Calculated properties

surface reaction N2* → 2 N* over the Si-terminated (110) plane of Mo5Si3
functional: rev-vdW-DF2
N–N distance at the transition state (breaking bond): 1.69 Å
transition-state imaginary-mode wavenumber with immobile slab atoms, sign dropped: 531 cm-1
net Bader charge of the adsorbate at the transition state: -1.96 e
ΔE_ZPE‡ for the forward reaction: -0.09 eV

(CH3)2NNH2* dissociation into N(CH3)2* and NH2* on F-precovered Rh(111) (9.9 F/nm²), 1.01 nm² surface supercell
functional: rev-vdW-DF2
remark: the barrier may be too high, as the path starts above the reactants' lowest state
N–N distance at the transition state (breaking bond): 1.98 Å
transition-state imaginary-mode wavenumber with immobile slab atoms, sign dropped: 402 cm-1
net Bader charge of the adsorbate at the transition state: 0.45 e
ΔE_ZPE‡ for the forward reaction: -0.07 eV